mBEEF gives Ta5Mn4Co (P4/mmm) (at 16 GPa) a density of states within about 0.2 eV of the Fermi level of 0.295 states/eV per atom, a spin polarisation near the Fermi level of 19.74 % and a largest spin moment on one atom of 1.545 μB.